r²SCAN+rVV10 run on α-cristobalite SiO2(101) with 4.9 single silanols per nm², band of the rock of CH3 bonded to Si (the highest in wavenumber of 3 such; 3 modes per cell) at the reacting site before the step O-SiMe3* + InMe3 → O-InMe2* + SiMe4 (earlier: SiMe3(NMe2) binds at O-H and loses NMe2 as HNMe2), 1.6 nm² cell (remark: not checked against measurements) finished: I_IR per cell (E ⊥ surface) = 33 km/mol
DFT (PBEsol) run on bare Si(001)-2×1, band of the wag of GeH2 bonded to C and Si (mixed with the rock of CH3 bonded to Ge; one mode per cell) at the reacting site after the step GeH3CH3(g) → GeH2CH3* + H* (at the two atoms of one dimer (bare Si and bare Si)), cell covering 2.4 square nanometres (remark: not checked against measurements; the product may have lower forms; rough, from few k-points) finished: IR band intensity per simulation cell (sum over both field directions parallel to the surface) = 35 km/mol